First-principles data

titanium trifluoride, atomically thin sheet, -1% equibiaxial in-plane strain by HSEsol => magnetic moment 0.25 μ_B/atom
Br4CoMn, atomically thin sheet by PBEsol => magnetic moment 1.30 μ_B/atom
TiBiFe2O6 in R3 by PBEsol => magnetic moment 0.01 μ_B/atom
Co3NiTe4 in #10, fixed Co3PdTe4 cell by LDA => magnetic moment 0.00 μ_B/atom
cubic Mn3Ga in Fm-3m by PBEsol (remark: not the ground state) => magnetic moment 0.74 μ_B/atom [experiment: Mn3Ga (cubic D0_3, Fm-3m): saturation moment per atom = 0.133 μB (film, 300 K, on V-buffered MgO, possible atomic disorder)]
Cu3KS4V in #215 by optB86b-vdW => magnetic moment 0.11 μ_B/atom
CoFe2 in #69 by PBE => magnetic moment 2.31 μ_B/atom
O19P5RbV3 in #1 by r2SCAN => magnetic moment 0.04 μ_B/atom
CuKN2V in #115, (001) biaxial strain, ε = -1.5% by r2SCAN (remark: doubtful) => magnetic moment 0.20 μ_B/atom
PbTi2NbO6 in R32 by PBEsol => magnetic moment 0.00 μ_B/atom
FeLa2O6Sc in #123, P = 5 GPa by PBEsol (remark: doubtful) => magnetic moment 0.21 μ_B/atom
PbB2VO6 in R-3 by PBEsol => magnetic moment 0.10 μ_B/atom
Fe2O9Sb2V2 in #14 by r2SCAN => magnetic moment 0.00 μ_B/atom
L10 MnNi in P4/mmm, at 6 GPa by PBE => magnetic moment 0.00 μ_B/atom
spinel In2MnO4, (001) biaxial strain, ε = +1.5% by PBE+U => magnetic moment 0.00 μ_B/atom
ReS4W in #187, P = 1.5 GPa by PW91 => magnetic moment 0.02 μ_B/atom